Computed values

[rev-vdW-DF2//r2SCAN+rVV10] H–Si(110) (every top-layer Si singly H-terminated), SiH4 adsorbed, 1.25 nm² cell (remark: not checked against measurements): adsorption energy for molecular (undissociated) adsorption, negative if favorable = -0.16 eV
[rev-vdW-DF2//r2SCAN+rVV10] amorphous Si₃N₄, surface groups: 4.3 NH₂/nm² + 4.3 NH/nm², tricarbonyl(trimethylenemethane)ruthenium adsorbed on a full inhibitor layer of benzenethiol (bound by PhSH + NH2* → C6H5S* + NH3; 3.4 per nm²), less one molecule per cell,, 1.16 nm² cell (remark: not checked against measurements; one patch of a glass that a learned potential made; the slab has a lower form): adsorption energy for molecular (undissociated) adsorption, negative if favorable = -0.46 eV
[HSE06-D3(BJ)//r2SCAN+rVV10] non-crystalline SiO₂ with 4.1 surface OH groups per square nanometer, TaCl5 adsorbed, 1.45 nm² cell (remark: not checked against measurements; one patch of a glass that a learned potential made; the slab has a lower form): adsorption energy for molecular (undissociated) adsorption, negative if favorable = -1.23 eV
[r2SCAN+rVV10] clean (111) surface of copper, HfCl4 adsorbed on a full inhibitor layer of hexanethiol (bound by HexSH → C6H13S* + ½ H2; 6.1 per nm²), less one molecule per cell,, 1.48 nm² cell (remark: not checked against measurements): adsorption energy for molecular (undissociated) adsorption, negative if favorable = -0.49 eV
[optB88-vdW//r2SCAN+rVV10] bare Ru(0001), trichloro(cyclopentadienyl)hafnium adsorbed on a full inhibitor layer of aniline (bound by aniline → C6H6N* + ½ H2; 1.9 per nm²), 1.57 nm² cell (remark: not checked against measurements): adsorption energy for molecular (undissociated) adsorption, negative if favorable = -2.17 eV
[rev-vdW-DF2//r2SCAN+rVV10] bare W(110), (cyclopentadienyl)tris(dimethylamido)hafnium adsorbed on a full inhibitor layer of bis(dimethylamino)dimethylsilane (bound by SiMe2(NMe2)2 → SiC4H12N* + C2H6N*; 1.3 per nm²), less one molecule per cell,, 1.48 nm² cell (remark: not checked against measurements): adsorption energy for molecular (undissociated) adsorption, negative if favorable = -1.80 eV
[HSE06-D3(BJ)//r2SCAN+rVV10] hydroxylated monoclinic ZrO₂(1̄11) facet bearing 4.5 bridging OH groups per square nanometer, tetrakis(dimethylamido)zirconium adsorbed on a full inhibitor layer of acetic acid (bound by AcOH + OH* → C2H3O2* + H2O; 4.5 per nm²), less one molecule per cell,, 1.33 nm² cell (remark: not checked against measurements): adsorption energy for molecular (undissociated) adsorption, negative if favorable = -1.13 eV
[rev-vdW-DF2//r2SCAN+rVV10] pristine (100) surface of TiN, tetrakis(dimethylamido)zirconium adsorbed on a full inhibitor layer of acetylacetone (enol) (bound by Hacac → C5H7O2* + ½ H2; 3.4 per nm²), less one molecule per cell,, 1.78 nm² cell (remark: not checked against measurements): adsorption energy for molecular (undissociated) adsorption, negative if favorable = -0.48 eV
[rev-vdW-DF2//r2SCAN+rVV10] non-crystalline Al₂O₃ with 7.2 surface OH groups per square nanometer, MoO2Cl2 adsorbed on a full inhibitor layer of butylamine (bound by BuNH2 + OH* → C4H10N* + H2O; 3.6 per nm²), 1.11 nm² cell (remark: not checked against measurements; one patch of a glass that a learned potential made; the slab has a lower form): adsorption energy for molecular (undissociated) adsorption, negative if favorable = -0.77 eV
[rev-vdW-DF2//r2SCAN+rVV10] non-crystalline HfO₂ with 6.7 surface OH groups per square nanometer, PCl3 adsorbed, 1.19 nm² cell (remark: not checked against measurements; one patch of a glass that a learned potential made): adsorption energy for molecular (undissociated) adsorption, negative if favorable = -0.68 eV
[optB88-vdW//r2SCAN+rVV10] amorphous TiO2 with 4.1 OH per nm², tetrakis(dimethylamido)hafnium adsorbed on a full inhibitor layer of pyridine (bound by pyridine + H* → C5H6N*; 1.4 per nm²), less one molecule per cell,, 1.46 nm² cell (remark: not checked against measurements; one patch of a glass that a learned potential made): adsorption energy for molecular (undissociated) adsorption, negative if favorable = -2.25 eV
[r2SCAN+rVV10] Cu₂O(100) with a bridging OH density of 5.6 nm⁻², as a model of the native oxide on Cu, tricarbonyl(trimethylenemethane)ruthenium adsorbed on a full inhibitor layer of bis(dimethylamino)dimethylsilane (bound by SiMe2(NMe2)2 + H* → SiC4H12N* + C2H7N; 1.4 per nm²), 1.43 nm² cell (remark: not checked against measurements): adsorption energy for molecular (undissociated) adsorption, negative if favorable = -0.71 eV
[rev-vdW-DF2//r2SCAN+rVV10] Si0.5Ge0.5(100)-(2×1), with one Cl on each dimer atom, SiH4 adsorbed, 1.22 nm² cell (remark: not checked against measurements; one random arrangement of the alloy): adsorption energy for molecular (undissociated) adsorption, negative if favorable = -0.13 eV
[optB88-vdW//r2SCAN+rVV10] bare Mo(110), bis(diethylamino)silane adsorbed on a full inhibitor layer of (dimethylamino)trimethylsilane (bound by SiMe3(NMe2) → SiC5H14N* + ½ H2; 2.0 per nm²), less one molecule per cell,, 1.54 nm² cell (remark: not checked against measurements): adsorption energy for molecular (undissociated) adsorption, negative if favorable = -3.12 eV